Computed values

| Formula | Space group | Case | Theory | Remark | Result |
|---|---|---|---|---|---|
| dicopper tin trisulfide | Imm2 | (010) face, 11.4 Å thin film | LDA | - | density of states within about 0.2 eV of the Fermi level 0.042 states/eV per atom |
| La3GeS2 | Immm | (100) face, 8.5 Å thin film | HSE06 | - | density of states within about 0.2 eV of the Fermi level 0.446 states/eV per atom |
| Hf2Sn | - | (001) slab, ~14 Å thick, outermost Hf replaced by Nb | TM | - | density of states within about 0.2 eV of the Fermi level 1.202 states/eV per atom |
| Ta3VW4 | P4/mmm | (110) surface, 4.5 Å film | r²SCAN+D3(BJ)-ATM+SOC | doubtful | density of states within about 0.2 eV of the Fermi level 1.183 states/eV per atom |
| Pd4Cu | I4/mmm | (110) face, 3.9 Å thin film | PBEsol | doubtful | density of states within about 0.2 eV of the Fermi level 1.868 states/eV per atom |
| CoNi5Zn6 | Cmmm | (010) surface, 17.4 Å film | SOGGA | - | density of states within about 0.2 eV of the Fermi level 0.499 states/eV per atom |
| Sr2IrO3 | - | (100) slab, thickness t ≈ 7 Å (ordered-cell indices), Co substitution at the outermost Ir sites | optB88-vdW | - | density of states within about 0.2 eV of the Fermi level 0.603 states/eV per atom; spin polarisation near the Fermi level -46.43 %; largest spin moment on one atom 1.724 μB |
| CaLa | P4/nmm | - | r2SCAN | - | density of states within about 0.2 eV of the Fermi level 1.290 states/eV per atom |
| Ti3Nb2Ru5 | P2/m | (110) surface, 5.6 Å film | PBEsol | - | density of states within about 0.2 eV of the Fermi level 0.852 states/eV per atom |
| Rh2Pt3 | I4/mmm | (110) face, 3.9 Å thin film | r²SCAN+SOC | doubtful | density of states within about 0.2 eV of the Fermi level 1.609 states/eV per atom |
| Nb2W2Mo | Fmm2 | (010) face, 9.0 Å thin film | r²SCAN+rVV10 | - | density of states within about 0.2 eV of the Fermi level 0.718 states/eV per atom |
| ordered LaTe0.75S0.25 | R-3m | (11-20) face, 8.7 Å thin film | PBEsol | - | density of states within about 0.2 eV of the Fermi level 0.744 states/eV per atom |
| Ta2CoAl3 | P6_3/mmc | (10-10) face, 8.8 Å thin film | r2SCAN | - | density of states within about 0.2 eV of the Fermi level 0.508 states/eV per atom |
| Zr2Ni3CuGa2 | P3m1 | (11-20) surface, 8.2 Å film | r2SCAN | - | density of states within about 0.2 eV of the Fermi level 0.651 states/eV per atom |
| V2WSi6 | C222 | (001) surface, 12.7 Å film | r²SCAN+rVV10 | - | density of states within about 0.2 eV of the Fermi level 0.484 states/eV per atom; spin polarisation near the Fermi level -12.01 %; largest spin moment on one atom 1.408 μB |
| Fe4Pd5 | I4/mmm | - | HSE06 | - | density of states within about 0.2 eV of the Fermi level 0.421 states/eV per atom; spin polarisation near the Fermi level -48.88 %; largest spin moment on one atom 3.479 μB |
| Ni2CuAl | I-4m2 | (100) surface, 3.6 Å film | MGGAC | - | density of states within about 0.2 eV of the Fermi level 0.794 states/eV per atom |
| PdAuAg4 | C2/m | (010) face, 8.1 Å thin film | r2SCAN | - | density of states within about 0.2 eV of the Fermi level 0.253 states/eV per atom |
| LaIrAl2 | Cmcm | (110) face, 7.8 Å thin film | optB88-vdW | - | density of states within about 0.2 eV of the Fermi level 0.746 states/eV per atom |
| LaIr2Ge2 | P4/nmm | - | LDA | - | density of states within about 0.2 eV of the Fermi level 0.574 states/eV per atom |
| LaTi2Rh2 | I4/mmm | - | r²SCAN+D3(BJ)-ATM+SOC | - | density of states within about 0.2 eV of the Fermi level 0.901 states/eV per atom |
| Sr2CaZn9 | C2/m | (100) face, 4.5 Å thin film | HSE06 | doubtful | density of states within about 0.2 eV of the Fermi level 0.574 states/eV per atom |
| Ta5Nb2Co6 | R-3m | (10-11) face, 8.4 Å thin film | r²SCAN+rVV10 | - | density of states within about 0.2 eV of the Fermi level 1.206 states/eV per atom |
| BaAg2 | P6/mmm | (11-20) face, 12.0 Å thin film | r2SCAN | - | density of states within about 0.2 eV of the Fermi level 0.357 states/eV per atom |
| Ta4CoAl | P4/mcc | (101) face, 7.8 Å thin film | LDA | - | density of states within about 0.2 eV of the Fermi level 1.047 states/eV per atom |
| CaY3 | P-6m2 | (11-20) face, 7.2 Å thin film | TM | - | density of states within about 0.2 eV of the Fermi level 2.022 states/eV per atom |
| Zr4Ag3 | I4/mmm | (100) face, 8.4 Å thin film | r2SCAN | - | density of states within about 0.2 eV of the Fermi level 0.997 states/eV per atom |
| Zr3O | P6_322 | - | r2SCAN | - | density of states within about 0.2 eV of the Fermi level 0.634 states/eV per atom |
| Ta2Nb2CN3 | P-3m1 | (11-20) face, 4.6 Å thin film | optB88-vdW | - | density of states within about 0.2 eV of the Fermi level 0.510 states/eV per atom |
| ordered Ta0.2Nb0.8Mn | P4/mmm | (101) face, 11.9 Å thin film | r2SCAN | - | density of states within about 0.2 eV of the Fermi level 0.584 states/eV per atom |
| MnCoAlB2 | Amm2 | (010) face, 10.1 Å thin film | HSEsol | - | density of states within about 0.2 eV of the Fermi level 0.298 states/eV per atom |
| Au4In3Sb3 | P3m1 | - | HSE06 | - | density of states within about 0.2 eV of the Fermi level 0.326 states/eV per atom |